[r2SCAN on r2SCAN+rVV10 geometries] clean W(110), surface W atom (bonded to H and 10 W, and to B of the adsorbate; level with the adsorbate-free surface's top heavy atom; one of 2 alike) beside reacted B2H6 (split into BH3 (on W), BH2 (on W) and H (on W)), coverage 0.88 per nm² (remark: other products may be lower): ground-state q_Bader(W) = 0.17 e, Q_Bader of W (final state, incl. core-hole charge) = -0.45 e, range of initial-state W 4f7/2 core-level shifts among like atoms (max − min) = 0.18 eV
[r²SCAN] titanium nitride (TiN) (space group Fm-3m), tungsten-on-titanium substitution (WTi): Bader charge on W = 1.77 e, magnetic moment on the W atom = 0.0 μB, Ω_rel = 1.1 Å^3, minimum W-N distance = 2.14 Å
[r²SCAN] 2H-WS₂, hydrogen interstitial (Hᵢ), 2H polytype, at the measured lattice, charge +1: mean Bader charge on 3 W atoms at 1.9 Å from the defect centre = 1.44 e, mean Bader charge on 6 S atoms at 2.4 Å from the defect centre = -0.64 e, mean Bader charge on 3 W atoms at 3.7 Å from the defect centre = 1.38 e, mean Bader charge on 3 S atoms at 4.0 Å from the defect centre = -0.66 e
[r²SCAN] 2H-WSe₂, chlorine-on-selenium substitution adjacent to a chlorine-on-selenium substitution (ClSe–ClSe), 2H polytype, at the measured lattice, charge 0: mean Bader charge on 3 W atoms at 1.7 Å from the defect centre = 1.08 e, mean Bader charge on 11 Se atoms at 3.6 Å from the defect centre = -0.53 e, mean Bader charge on 3 W atoms at 3.8 Å from the defect centre = 1.09 e
[r2SCAN on r2SCAN+rVV10 geometries] clean Ru(0001), W atom (in Cl4W; bonded to 4 Cl, and to 3 Ru of the surface) of the adsorbed product of the step WCl5 → WCl4* + Cl*, coverage 0.99 per nm² (remark: the product may have lower forms): ground-state q_Bader(W) = 1.55 e, Q_Bader of W (final state, incl. core-hole charge) = 1.12 e, ground-state μ_spin(W) = 0.00 μB, local spin moment of W in the presence of the core hole = -0.49 μB, gain in QTAIM electron population of the adsorbate due to the core hole (exaggerates the charge transfer) = 1.25
[r²SCAN] indium gallium zinc oxide (InGaZnO₄) (space group P2/m), tungsten-on-indium substitution (WIn), Ga and Zn ordered in rows, charge +3, on the In site with 6 O at 2.15 to 2.21 Å, atom: W with 6 O at 1.87 to 2.04 Å, part of the defect: W Bader charge q (ground state) = 3.07 e
[r²SCAN] tantalum carbide (TaC) (space group Fm-3m), tungsten interstitial (Wᵢ): Bader charge on W = 0.77 e, magnetic moment on the W atom = 0.0 μB, Ω_rel = 27.9 Å^3, minimum W-C distance = 1.98 Å, minimum W-Ta distance = 2.27 Å
[r²SCAN] Ir (space group Fm-3m), vacancy-mediated tungsten diffusion, on Ir's site, paired with a vacancy of Ir: Bader atomic charge of tungsten in the transition-state configuration = 1.35 e, local magnetic moment on W in the transition state = 0.0 μB, transition-state relaxation volume = -0.9 Å^3, shortest W–Ir separation in the transition-state geometry = 2.46 Å
[r²SCAN] a-HfO₂ between two W(110) contacts (6.2 extra O/nm²), W atom (bonded to 2 O at 2.04 to 2.09 Å and 8 W at 2.64 to 3.26 Å; in the electrode's outer plane) in a stack (remark: one small model of the interface; the stack has a lower, rebuilt form): q_Bader(W) in the ground state = 0.70 e